Simulation summary

Formula	Case	Method	Remark	Reaction energy (from the separated reactants to the separated products) [eV]
amorphous HfO2 with 6.7 OH per nm²	reaction O-H* + GaCl3 → O-GaCl2* + HCl at a full inhibitor layer of (dimethylamino)trimethylsilane (bound by SiMe3(NMe2) + H* → SiC3H9* + C2H7N; 2.5 per nm²), 1.19 nm² cell	rev-vdW-DF2//r2SCAN+rVV10	not checked against measurements; one patch of a glass that a learned potential made	-0.36